## SnK2Se3 in P-1, no. 2, neutral Se interstitial (Se_i), 36-atom cell
MS-B86bl results
calculated width of the largest electronic gap close to E_F: 1.804 eV
calculated occupied-unoccupied gap: 1.804 eV

## MgAl2Se4 in P-42m, Ga substituting for Al, 1 in 8
hybrid DFT (HSE06) results
energy of substitution: 0.8 eV

## AlMoV6 in Amm2, no. 38
HISS results
near-Fermi-level density of states (DOS, window half-width ≈ 0.4 eV): 0.627 states/eV per atom

## AlMo, (100)-cut slab, about 8 Å thick, with Ti for the outermost Al
hybrid DFT (HSE06) results
calculated energy gap: 0.0 eV